DFT results

hybrid DFT (HSE06) predicts that Ge_Al in MnAlF5 (Cmcm, no. 63) (1 out of 6) has a maximum local spin moment of 4.666 μ_B.